At the revPBE0 level, a neutral Na vacancy (next to 4 Bi, 1 Cs and 6 Na) in CsNa5Bi2 (P3m1) (32-atom cell) (remark: doubtful) shows a calculated largest gap near E_F of 0.640 eV and a calculated energy of the lowest unoccupied state relative to the highest occupied state of 0.640 eV. At the r²SCAN0 level, FeBi2TiO6 (R3, no. 146) shows a calculated largest gap near E_F of 3.216 eV, a calculated energy of the lowest unoccupied state relative to the highest occupied state of 3.216 eV and a largest local spin magnetic moment μ_spin of 3.587 μB.